Calculated properties

monoclinic HfO2 (P21/c), In on Hf's site next to Zr on Hf's site, charge 0, spin 1/2, about C1 symmetry, nucleus: Hf with 7 O at 2.05 to 2.24 Å, 2.11 Å from the atom with the most spin / DD-PBE0 on HSE06 geometries (remark: the isotropic part lacks core polarization) / Hf-177 isotropic HFCC -15.4 MHz / ¹⁷⁷Hf dipolar HFC A_dip (A∥ = A_iso + 2A_dip) -0.62 MHz